Computed values

When a Ga atom (bonded to 4 O; 3.65 Å from the defect) at an O vacancy (charge 0; the missing O was bonded to 1 In and 2 Ga; nearest metals Ga at 1.5 Å, Ga at 1.7 Å, In at 2.4 Å, In at 3.2 Å and Ga at 3.6 Å) in amorphous InGaZnO4 (cooled at 3 K/ps) is calculated with DFT (r2SCAN) (remark: such values missed their lab check; a learned potential made the glass), the quadrupole coupling C_Q of ⁷¹Ga is 13.0 MHz and the field-gradient asymmetry η is 0.58.